Formula, Symmetry, Method, Remark, Result
AsOF, #33, r²SCAN+rVV10, -, elastic stiffness constant C44 16.0 GPa; elastic stiffness constant C55 4.0 GPa; elastic stiffness constant C66 12.9 GPa
SrRh2Ga2, #70, r2SCAN meta-GGA, -, elastic stiffness constant C11 90.7 GPa; elastic stiffness constant C12 58.8 GPa; elastic stiffness constant C13 70.9 GPa; elastic stiffness constant C22 162 GPa; elastic stiffness constant C23 76.1 GPa; elastic stiffness constant C33 158 GPa
CaCu2GaF8, #12, r2SCAN meta-GGA, -, elastic stiffness constant C44 15.3 GPa; elastic stiffness constant C55 26.9 GPa; elastic stiffness constant C66 10.9 GPa; elastic stiffness constant C15 23.3 GPa; elastic stiffness constant C25 0.5 GPa; elastic stiffness constant C35 5.5 GPa
SrGe2O5, #15, r2SCAN meta-GGA, elastically unstable, elastic stiffness constant C46 16.1 GPa
Nb3Au2N, #213, r2SCAN meta-GGA, -, elastic stiffness constant C11 351 GPa; elastic stiffness constant C12 169 GPa; elastic stiffness constant C44 101 GPa
Y4SnTeSe2, #10, r²SCAN+rVV10, -, elastic stiffness constant C46 23.1 GPa
MnCr2Se6, #12, r²SCAN+rVV10, -, elastic stiffness constant C46 12.3 GPa
La3AgSn3, #12, r2SCAN meta-GGA, -, elastic stiffness constant C44 47.0 GPa; elastic stiffness constant C55 25.3 GPa; elastic stiffness constant C66 34.2 GPa; elastic stiffness constant C15 -2.6 GPa; elastic stiffness constant C25 3.6 GPa; elastic stiffness constant C35 2.0 GPa